Relaxed structures from a DFT study of the aqueous cleavage of the Si-N bond of SiF2-NH in the ring SiF2NH(SiH2NH) (a cluster model of silicon nitride) by acid hydrolysis with H3O⁺; 3 further explicit waters

They can include metastable forms and fragments. Learned potentials proposed many of the starting structures.

The reactants' complex (2 F, 13 H, 2 N, 4 O and 2 Si atoms, charge +1, singlet), relaxed in B3LYP-D4 in a continuum of water:
23
pbc="F F F"
F -1.964 1.437 1.697
Si -2.107 -0.137 1.455
F -3.432 -0.488 2.278
N -0.717 -1.071 1.781
Si -0.774 -1.824 0.183
N -2.047 -0.649 -0.172
O 1.605 0.734 1.676
O -0.743 1.517 -1.666
O 2.861 -0.48 -2.031
O 1.659 1.443 -0.785
H -0.393 -1.474 2.658
H 0.454 -1.642 -0.615
H -1.209 -3.235 0.175
H -2.793 -0.718 -0.862
H 1.632 1.181 0.21
H 0.823 0.146 1.786
H 1.455 1.479 2.28
H -1.24 0.817 -1.183
H -1.2 2.347 -1.456
H 2.304 -1.276 -2.015
H 3.007 -0.295 -2.973
H 2.126 0.691 -1.292
H 0.691 1.497 -1.127

The products' complex (2 F, 13 H, 2 N, 4 O and 2 Si atoms, charge +1, singlet), relaxed in B3LYP-D4 in a continuum of water:
23
pbc="F F F"
F -2.819 1.761 1.02
Si -2.168 1.447 -0.413
F -3.177 2.165 -1.431
N -2.152 -0.234 -0.637
Si -0.964 -1.239 -1.354
N 0.267 -1.732 -0.079
O 2.727 -0.355 -0.584
O 1.321 1.507 0.85
O -0.745 2.143 -0.623
O -0.185 -0.308 2.303
H -2.97 -0.731 -0.272
H -0.177 -0.508 -2.358
H -1.555 -2.501 -1.822
H 0.345 -2.751 0.035
H 1.221 -1.371 -0.304
H 3.558 -0.697 -0.215
H 2.933 -0.125 -1.504
H 1.858 2.247 1.171
H 1.93 0.915 0.344
H 0.036 -1.327 0.866
H 0.061 1.925 -0.059
H 0.393 0.417 1.972
H 0.261 -0.65 3.093

An intermediate (2 F, 13 H, 2 N, 4 O and 2 Si atoms, charge +1, singlet), relaxed in B3LYP-D4 in a continuum of water:
23
pbc="F F F"
F -1.254 3.24 -0.464
Si -0.444 2.104 0.379
F 0.132 3.196 1.499
N -1.269 1.078 1.49
Si -1.973 -0.139 0.512
N -1.252 0.693 -0.902
O 0.39 -1.664 -2.238
O 1.062 1.752 -0.269
O 1.431 -1.725 1.859
O 1.941 -0.69 -0.43
H -1.3 1.222 2.496
H -3.449 -0.166 0.445
H -1.431 -1.505 0.661
H -1.915 1.103 -1.567
H -0.087 -2.468 -1.977
H -0.593 0.133 -1.458
H 0.828 -1.885 -3.076
H 1.632 0.275 -0.376
H 1.786 2.294 0.086
H 2.086 -2.387 2.136
H 0.58 -2.193 1.863
H 1.363 -1.138 -1.144
H 1.737 -1.13 0.475

The reactants' complex (2 F, 13 H, 2 N, 4 O and 2 Si atoms, charge +1, singlet), relaxed in B3LYP-D4 in a continuum of water:
23
pbc="F F F"
F 2.073 0.377 -2.059
Si 1.164 1.335 -1.181
F 2.11 1.993 -0.092
N 0.181 2.398 -2.044
Si -1.342 1.738 -1.538
N -0.32 0.577 -0.529
O -1.424 -2.014 2.143
O -0.178 -2.245 -0.317
O 2.053 -0.896 0.494
O -0.758 0.632 2.149
H 0.395 3.17 -2.671
H -2.113 0.997 -2.549
H -2.17 2.582 -0.663
H -0.448 0.666 0.533
H -2.38 -2.167 2.083
H -0.427 -0.449 -0.703
H -1.071 -2.223 1.247
H 0.748 -2.027 -0.061
H -0.127 -2.994 -0.93
H 2.979 -1.113 0.306
H 2.021 -0.757 1.454
H -1.013 -0.321 2.255
H 0.05 0.742 2.674

An intermediate (2 F, 13 H, 2 N, 4 O and 2 Si atoms, charge +1, singlet), relaxed in B3LYP-D4 in a continuum of water:
23
pbc="F F F"
F -0.217 1.926 -1.159
Si -1.355 0.774 -0.883
F -2.616 1.858 -0.956
N 0.17 -0.615 -0.938
Si -0.704 -1.484 -2.24
N -1.895 -0.256 -2.151
O 0.588 0.44 2.274
O 1.912 2.102 0.844
O -1.525 0.446 0.751
O 1.441 -1.916 1.671
H 1.069 -0.204 -1.208
H -1.108 -2.835 -1.8
H 0.085 -1.551 -3.487
H -2.755 -0.125 -2.677
H 1.302 2.273 0.103
H 1.175 1.122 1.772
H 1.198 -2.61 2.306
H 0.346 -1.14 -0.072
H 2.079 2.969 1.247
H -2.285 0.875 1.178
H -0.29 0.441 1.765
H 0.986 -0.486 2.109
H 2.401 -2.003 1.552
